Simulation summary

compound & symmetry & case & method & remark & result & experiment \\
\hline
(010)-oriented Li₃AlGa₂S₃Se₃ surface & #8 & 16.5 Å thin film & HSE06@PBE & - & theoretical lowest direct band-gap energy E_dir 2.207 eV & - \\
WMoSTe₃ & #164 & neutral V_W, 36 atoms per supercell & LDA & doubtful & net spin magnetization integrated over the cell 0.001 Bohr magnetons & - \\
Cd₂SSe & #115 & I_S, substituted fraction x = 1/8 & optB88-vdW & - & theoretical widest gap in the density of states around E_F 0.667 eV; theoretical HOMO-LUMO energy gap ΔE_HL 0.000 eV & - \\
Li₆VBr₇Cl & #107 & - & PBEsol & doubtful: it includes the strain energy of another functional's geometry & ΔE_f -1.56 eV/atom & - \\
In₃Sn & #139 & - & LDA & - & mean density of states in a window of roughly ±0.4 eV centred on E_F 0.467 states/eV per atom & - \\
(110)-oriented Ti₂HgSn surface & #47 & 9.7 Å thin film & PET-OMat-S (machine-learned potential) & - & surface energy 0.94 J/m^2 & - \\
Al₃PAs₂ & #156 & - & PBE & - & average volume per atom 22.7 Å3/atom & - \\
Sn₃S₂Se & #164 & neutral S_Se, 24 atoms per supercell & r2SCAN & doubtful: the k-points may have missed a band edge, or a crossing of bands & theoretical HOMO-LUMO energy gap ΔE_HL 0.200 eV & - \\
SiC & P3m1 & neutral C vacancy (site 2 of 3), 24-atom cell & PBEsol & doubtful & theoretical widest gap in the density of states around E_F 0.352 eV & undoped SiC (6H): band gap 3.03 eV (indirect; same value listed for 0 K and room temperature) \\
NiPtAs₄ & #14 & Sn_As (next to 1 As, 2 Ni and 1 Pt), substituted fraction x = 1/16 & PBEsol & - & energy of substitution 0.51 eV & - \\
SiGe₅C₆ & #157 & - & GFN1-xTB (tight binding) & - & B_0 168 GPa & - \\
(11-20)-oriented PdNi surface & #166 & 8.1 Å thin film & PBE & - & mean density of states in a window of roughly ±0.2 eV centred on E_F 1.652 states/eV per atom; spin polarisation of the electronic states near the Fermi level -79.73 %; largest local magnetic moment (spin contribution) 0.920 Bohr magnetons & - \\
NbTiO4 & Cmmm & (100) surface, 13.2 Å film & SevenNet-l3i5 (machine-learned potential) & - & surface energy 0.61 J/m^2 & - \\
LaY₃Ge₂I₄ & #6 & - & PBE+D3(BJ) & - & average volume per atom 32.9 Å3/atom & - \\
Pt₂SSe₃ & #6 & - & SevenNet-0 (machine-learned potential) & doubtful: it includes the strain energy of another functional's geometry & ΔE_f -0.36 eV/atom & - \\
Ba₃Sr₂Al₉ & #160 & - & PBE & - & mean density of states in a window of roughly ±0.4 eV centred on E_F 0.470 states/eV per atom; excess enthalpy over a mechanical mixture of R-3m Sr₅Al₉ and R-3m Ba₅Al₉ 10.29 meV per atom & - \\
Pt₅Rh₃ & #139 & neutral Oᵢ, 32 atoms per supercell & r2SCAN & - & mean density of states in a window of roughly ±0.4 eV centred on E_F 1.424 states/eV per atom & - \\
Ir2Cu & I4/mcm & (101) surface, 8.8 Å film & PBE & doubtful: it includes the strain energy of another functional's geometry & surface energy 1.09 J/m^2 & - \\
Y4TaSbNb2O16 & C2 & - & WC & - & theoretical band gap E_g 3.28 eV & - \\
H₂FeO₂ & #164 & sheet, N = 2 layers & rev-vdW-DF2 & - & energy of cleavage 0.54 J/m^2 & - \\
IrTe2 & C2/m & (100) surface, 10.1 Å film & r2SCAN & doubtful: it includes the strain energy of another functional's geometry & surface energy 0.63 J/m^2 & - \\
GeSb₂SeTe₃ & #160 & sheet, 1 monolayer & rev-vdW-DF2 & - & ΔE_f -0.10 eV/atom & - \\
TiPI & #156 & sheet, 1 monolayer & PBE+D3(BJ) & - & ΔE_f -0.59 eV/atom & - \\
MgScGe2 & Amm2 & (010) surface, 8.1 Å film & PET-OMat-S (machine-learned potential) & - & surface energy 1.04 J/m^2 & - \\
InGaP₂ & #156 & neutral Inᵢ, relative to the pure elements, supercell of 32 atoms & PET-OMat-S (machine-learned potential) & - & formation enthalpy 2.25 eV & - \\
(100)-oriented SiGe surface & #44 & 7.9 Å thick hydrogen-passivated film & PET-OMat-S (machine-learned potential) & - & γ (relative to bulk and molecular H₂) 0.167 J/m^2 & - \\
(11-20)-oriented InGa₂As₃ surface & #156 & 4.2 Å thin film & vdW-DF-cx & doubtful: it includes the strain energy of another functional's geometry & surface energy 0.56 J/m^2 & - \\
Cu₃In₂GaS₃Se₃ & #157 & - & PBEsol & - & theoretical band gap E_g 0.00 eV & - \\
ZrVF6 & I4/mmm & neutral Zr-on-V antisite, 32-atom cell & r²SCAN+rVV10 & - & net spin magnetization integrated over the cell 1 Bohr magnetons; largest local magnetic moment (spin contribution) 2.180 Bohr magnetons & - \\
Mg₂Si₂As₃P & #5 & - & PBEsol & - & ΔE_f -0.32 eV/atom & - \\
HgCdS₂ & #8 & - & PBE & - & lattice constant a 15.57 angstrom; lattice parameter b 4.219 angstrom; lattice parameter c 10.02 angstrom & - \\
InGaAsSb & R3m & (11-20) surface, 8.8 Å film & RPBE & doubtful: it includes the strain energy of another functional's geometry & surface energy 0.19 J/m^2 & - \\